r2SCAN predicts that Sr$_2$MnTcO$_6$ (strontium manganese technetium oxide) (Fm$\bar{3}$m, No. 225) has a largest site-resolved magnetic moment of 2.34 μB, a magnetization of 0.01 T and a magnitude of the spin polarization at the Fermi level of 40 %.
r2SCAN gives Lu$_5$Se$_4$ (lutetium selenide) (R$\bar{3}$m, No. 166) a largest site-resolved magnetic moment of 0.06 μB, a magnetization of 0.02 T and a magnitude of the spin polarization at the Fermi level of 1 %.
r2SCAN+rVV10 gives Cs$_2$Ag$_3$F$_6$ (cesium silver fluoride) (C2/m, No. 12) (remark: the magnetic order is undecided) a largest site-resolved magnetic moment of 0.40 μB, a magnetization of 0.06 T, a magnitude of the spin polarization at the Fermi level of 100 % and a magnetic energy difference ΔE = E$_{other}$ − E$_{FM}$ (lowest-energy other order) of 3.2 meV per magnetic atom.
r2SCAN gives FeRhPtGa (I-4m2) a largest site-resolved magnetic moment of 3.37 μB, a magnetization of 0.85 T, a magnitude of the spin polarization at the Fermi level of 10 % and a magnetic energy difference ΔE = E$_{other}$ − E$_{FM}$ (lowest-energy other order) of 60 meV per magnetic atom.
r2SCAN gives Ba$_3$MgN (barium magnesium nitride) (P6$_3$/mmc, No. 194) a largest site-resolved magnetic moment of 0.10 μB, a magnetization of 0.03 T, a magnitude of the spin polarization at the Fermi level of 2 % and a magnetic energy difference ΔE = E$_{other}$ − E$_{FM}$ (lowest-energy other order) of 64.6 meV per magnetic atom.
r2SCAN+U gives K$_5$NiGe$_2$O$_8$ (P$\bar{1}$, No. 2) (remark: the magnetic order is undecided) a largest site-resolved magnetic moment of 0.82 μB, a magnetization of 0.04 T and a magnetic energy difference ΔE = E$_{other}$ − E$_{FM}$ (lowest-energy other order) of 0.0 meV per magnetic atom.
r2SCAN+U+rVV10 gives VReBr$_6$ (vanadium rhenium bromide) (P31m, No. 157) a largest site-resolved magnetic moment of 2.31 μB and a magnetization of 0.00 T.
r2SCAN predicts that NiMnFeCl$_6$ (nickel manganese iron chloride) (Pnn2, No. 34) has a largest site-resolved magnetic moment of 4.37 μB, a magnetization of 0.00 T and a magnetic energy difference ΔE = E$_{other}$ − E$_{FM}$ (lowest-energy other order) of -62 meV per magnetic atom.
r2SCAN predicts that Ba$_3$CuPdO$_5$ (barium copper palladium oxide) (Cmmm, No. 65) has a largest site-resolved magnetic moment of 0.48 μB, a magnetization of 0.00 T and a magnetic energy difference ΔE = E$_{other}$ − E$_{FM}$ (lowest-energy other order) of -73 meV per magnetic atom.
PBE+U predicts that MgMnO$_2$ (magnesium manganese oxide) (C2/c, No. 15) has a largest site-resolved magnetic moment of 4.21 μB, a magnetization of 0.00 T and a magnetic energy difference ΔE = E$_{other}$ − E$_{FM}$ (lowest-energy other order) of -54 meV per magnetic atom.
r2SCAN predicts that KFeF$_4$ (potassium iron fluoride) (Cmcm, No. 63) has a largest site-resolved magnetic moment of 3.94 μB, a magnetization of 0.00 T and a magnetic energy difference ΔE = E$_{other}$ − E$_{FM}$ (lowest-energy other order) of -129 meV per magnetic atom.
r2SCAN+rVV10 gives GdBiI$_6$ (gadolinium bismuth iodide) (R$\bar{3}$, No. 148) a largest site-resolved magnetic moment of 7.01 μB, a magnetization of 0.22 T and a magnetic energy difference ΔE = E$_{other}$ − E$_{FM}$ (lowest-energy other order) of 0.0 meV per magnetic atom.
r2SCAN gives the U-Hf compound U$_2$Hf (P6/mmm, No. 191) (remark: the magnetic order is undecided) a largest site-resolved magnetic moment of 0.93 μB, a magnetization of 0.07 T, a magnitude of the spin polarization at the Fermi level of 9 % and a magnetic energy difference ΔE = E$_{other}$ − E$_{FM}$ (lowest-energy other order) of -5.1 meV per magnetic atom.
r2SCAN+U predicts that BaFe$_4$O$_7$ (barium iron oxide) (Pm, No. 6) has a largest site-resolved magnetic moment of 3.80 μB, a magnetization of 0.00 T and a magnetic energy difference ΔE = E$_{other}$ − E$_{FM}$ (lowest-energy other order) of -209 meV per magnetic atom.
r2SCAN predicts that Rb$_2$Ag$_2$F$_{13}$ (rubidium silver fluoride) (C2, No. 5) has a largest site-resolved magnetic moment of 0.79 μB, a magnetization of 0.04 T and a magnetic energy difference ΔE = E$_{other}$ − E$_{FM}$ (lowest-energy other order) of 0.0 meV per magnetic atom.
PBE+U gives MnV$_2$O$_6$ (manganese vanadium oxide) (I4/mmm, No. 139) a largest site-resolved magnetic moment of 4.02 μB, a magnetization of 0.00 T and a magnetic energy difference ΔE = E$_{other}$ − E$_{FM}$ (lowest-energy other order) of -3 meV per magnetic atom.